Cs2PdH2 [Pnnm]; DFT-PBEsol; length of lattice vector a: 6.825 angstrom; b-axis lattice constant: 8.336 angstrom; unit-cell edge length c: 5.422 angstrom
Y₂N [R3̄m, #166]; OFR2; electronic DOS in a window of about ±0.2 eV centered on the Fermi energy: 0.707 states/eV per atom; ⟨v_F⟩: 3.234 10⁵ m/s
CdNa₂STe (112̄0) [P3m1, #156], 9.1-Å-thick slab; DFT-PBEsol; E_vac − E_CBM: 2.87 eV
TiZr₂HfN₄ (110) [P4mm, #99], 11.2-Å-thick slab; optB88-vdW (remark: doubtful: it includes the strain energy of another functional's geometry); specific surface energy: 1.71 J/m^2